Calculated properties

Q: What does PBEsol give for Na5LiSe6 (P-62m)?
A: The formation energy is -0.79 eV atom⁻¹.

Q: What does PBE give for GeBiSbS4 (I-4m2)?
A: The formation energy is -0.18 eV atom⁻¹.

Q: What does PET-OMat-S (machine-learned potential) give for NbSiC2 (P3m1)?
A: The formation energy is 0.14 eV atom⁻¹.

Task: estimate the r2SCAN+rVV10 result for PbSn4S5 (I4/mmm) (remark: doubtful: it includes the strain energy of another functional's geometry).
Answer: formation energy -0.52 eV atom⁻¹

Q: What does revPBE give for AlGaN2 (R-3m)?
A: The formation energy is -0.60 eV atom⁻¹.

Task: estimate the MACE-MPA-0 (machine-learned potential) result for MnCoPtPd (Pmmm).
Answer: formation energy -0.17 eV atom⁻¹

Task: estimate the PBE result for BiNbO4 (Pnna) (remark: doubtful: it includes the strain energy of another functional's geometry).
Answer: formation energy -2.14 eV atom⁻¹

Task: estimate the MACE-MPA-0+D3(BJ) (machine-learned potential) result for Sr2CaZr2O7 (I4mm).
Answer: formation energy -3.34 eV atom⁻¹

Task: estimate the PBEsol result for ZrPtSi4 (Amm2).
Answer: formation energy -0.36 eV atom⁻¹

Task: estimate the PET-OMat-S (machine-learned potential) result for Pt3Ni3GeSi2 (I-4m2).
Answer: formation energy -0.47 eV atom⁻¹

Task: estimate the MACE-MPA-0 (machine-learned potential) result for AlBiO2Te (I4mm).
Answer: formation energy -1.42 eV atom⁻¹

Q: What does PET-OMat-S (machine-learned potential) give for Ir5B4 (P63/mmc)?
A: The formation energy is -0.17 eV atom⁻¹.

Q: What does PBEsol give for a sheet of PbTe?
A: The formation energy is -0.25 eV atom⁻¹.

Task: estimate the PET-OMat-S (machine-learned potential) result for NbNiAl2 (I-4m2).
Answer: formation energy -0.28 eV atom⁻¹

Q: What does PBE give for Ta4WHf2C7 (Cm)?
A: The formation energy is -0.66 eV atom⁻¹.

Q: What does PBEsol give for RuCoSi4 (R-3m)?
A: The formation energy is -0.45 eV atom⁻¹.